Q: What does r2SCAN give for hexagonal Ni₂In?
A: The net spin moment is 0.00 μB/atom.